First-principles data

Calculations on Ta4NbV2 (space group P21/m) with WC (remark: doubtful: it includes the strain energy of another functional's geometry) yield a ΔH_mix relative to Ta4Nb3 (R-3m) and Ta4V3 (R-3m) of 10.25 meV atom⁻¹.

With HSE06 hybrid DFT, we obtain for Ag_Au (7-fold site) in Au3Sn2Sb2 (space group #12) (on 1 of 12 sublattice sites) an electronic density of states near the Fermi level (within about 0.4 eV) of 0.357 states/eV per atom.

With r2SCAN meta-GGA, we obtain for neutral O_i in Hf3Pd4Ge2Si2 (space group #12) (supercell of 33 atoms) a maximum atomic displacement in the host lattice of 0.378 Å.

Calculations on Bi_Se in 1T-VSe2 (space group #164) (on 1 of 18 sublattice sites) with DFT-LDA (remark: doubtful: it includes the strain energy of another functional's geometry) yield a substitutional energy of 1.48 eV.

With DFT (PBEsol), we obtain for Ca6Sc2N2Bi3Sb (space group #5) an electronic density of states near the Fermi level (within about 0.4 eV) of 0.088 states/eV per atom and a ΔH_mix relative to Ca3ScNSb2 (Immm) and Ca3ScNBi2 (Immm) of 0.843 meV atom⁻¹.

Calculations on MgYPt2Si2 (space group P-3m1) with DFT (PBEsol) (remark: without LO-TO splitting) yield a highest phonon wavenumber at q = 0 (without LO–TO splitting) of 350 cm-1.

With r2SCAN+SOC, we obtain for the (100) surface of BaPd2Ag4 (space group I4/mmm) (3.5 Å film) an electronic density of states near the Fermi level (within about 0.2 eV) of 0.704 states/eV per atom.

With DFT (PBEsol), we obtain for neutral v_C (site 1 of 2) in Zr6C3N2 (space group #12) (33-atom supercell, elemental reference states) a formation enthalpy of 2.61 eV.

Calculations on neutral v_Ir (site 1 of 2) in Sc3IrO6 (space group #148) (supercell of 40 atoms) with r2SCAN meta-GGA yield a maximum spin magnetic moment on a single atom of 0.603 μ_B.

Calculations on neutral Ga_S in HfGaS (space group #129) (24-atom supercell, elemental reference states) with PET-MAD-S 1.6 (machine-learned potential) yield a formation enthalpy of 3.00 eV.

Calculations on neutral v_Na (site 2 of 2) in Na2YInI6 (space group #146) (supercell of 30 atoms) with MS2 yield a net spin magnetization integrated over the cell of 1 μ_B and a maximum spin magnetic moment on a single atom of 0.331 μ_B.

Calculations on Sr4Zn(101) (space group #87) (11.2 Å thin film) with BEEF-vdW (remark: doubtful: it includes the strain energy of another functional's geometry) yield a surface formation energy of 0.52 J m-2.

Calculations on Cd2Mg5ZnTe8 (space group Amm2) with optB88-vdW yield a calculated electronic band gap of 1.68 eV.

With DFT-LDA, we obtain for Pt2PdB(100) (space group #63) (8.4 Å thin film) (remark: doubtful: it includes the strain energy of another functional's geometry) a surface formation energy of 2.31 J m-2.

Calculations on Pt substituting for Au (site 2 of 3) in Pd6Au5Zn (space group Immm) (10% Pt) with HSEsol yield an electronic density of states near the Fermi level (within about 0.4 eV) of 0.417 states/eV per atom.

Calculations on In3GaSb4 (space group Amm2) with PET-MAD-S 1.6 (machine-learned potential) yield a shear modulus (VRH average) of 14.65 GPa, a Young's modulus (Voigt–Reuss–Hill average) of 39.29 GPa, a max. Γ phonon freq. (computed cell) of 200.1 cm-1, a νH of 0.341, an estimated Vickers hardness (empirical correlation) of 2.212 GPa and a speed of sound (longitudinal, polycrystalline) of 3.383 km s⁻¹.

Calculations on neutral v_La in MgLa2Au3Ga4 (space group #115) (30-atom supercell, elemental reference states) with r2SCAN meta-GGA yield a formation enthalpy of 4.24 eV.

With r2SCAN meta-GGA, we obtain for Al_Rh in L12 NbRh3 (8.33% Al doping) a mean dopant-site bond length (CN = 12) of 2.752 Å and a per-atom volume change ΔV/V0 of 0.494 %.

Calculations on TaPd5Zn4(110) (space group #123) (8.0 Å thin film) with DFT (PBEsol) yield a surface formation energy of 1.85 J m-2.

Calculations on neutral Se_Pb (site 1 of 2) in MgPb4Se5 (space group #12) (supercell of 30 atoms) with r2SCAN0 yield a calculated width of the largest electronic gap close to EF of 1.574 eV and a calculated energy separation between the highest filled and lowest empty states of 1.574 eV.

Calculations on Ni_Cu in ScTiCu4GaAl (space group #123) (on 1 of 16 sublattice sites) with DFT (PBEsol) yield a substitutional energy of -0.56 eV.

Calculations on Cu2SiS3(010) (space group #43) (16.5 Å thin film) with HSE06 hybrid DFT yield an ionization potential (IP) of 5.95 eV.

With r2SCAN meta-GGA, we obtain for S_Se (site 2 of 3) in a sheet of ordered MoSe1.5Te0.5 (on 1 of 18 sublattice sites) (remark: doubtful) an electron affinity of 4.23 eV.

With r2SCAN+D3(BJ)-ATM, we obtain for Ge_As (5-fold site) in As2S3 (space group #62) (12.5% Ge doping) a calculated width of the largest electronic gap close to EF of 0.543 eV and a calculated energy separation between the highest filled and lowest empty states of 0.000 eV. As measured, undoped As2S3 (amorphous) has an optical gap of 2.5 eV (10 K).

With r2SCAN+D3(BJ), we obtain for a two-dimensional structure of Pd2Te2SeS an electronic density of states near the Fermi level (within about 0.4 eV) of 0.408 states/eV per atom.

With vdW-DF2, we obtain for AuCuF6(110) (space group #14) (8.6 Å thin film) (remark: doubtful: it includes the strain energy of another functional's geometry) a surface formation energy of 0.53 J m-2.

Calculations on neutral Ti_Nb in Ti3Nb2Al2C3 (space group #166) (40-atom supercell, elemental reference states) with MACE-MPA-0 (machine-learned potential) yield a formation enthalpy of -0.25 eV.

Calculations on IrCuO4(110) (space group #109) (4.4 Å thin film) with DFT-LDA yield an electronic density of states near the Fermi level (within about 0.2 eV) of 1.034 states/eV per atom.

With r2SCAN meta-GGA, we obtain for Li substituting for Cu in SrCu2Si2 (space group I4/mmm) (1 in 10) a cell parameter a of 4.196 Å, a c-axis length of 9.902 Å, a mean dopant-site bond length (CN = 4) of 2.548 Å and a per-atom volume change ΔV/V0 of 1.159 %.

With DFT (PBEsol), we obtain for neutral In_Sr in Sr2Pt4Zn3In (space group #115) (30-atom supercell, elemental reference states) a formation enthalpy of 2.11 eV.

With SOGGA, we obtain for RhPt2Ni2Al5(110) (space group #123) (6.2 Å thin film) an electronic density of states near the Fermi level (within about 0.2 eV) of 0.448 states/eV per atom.

Calculations on RuRh3 (space group Pm-3m) with revTPSS yield an electronic density of states near the Fermi level (within about 0.4 eV) of 1.240 states/eV per atom.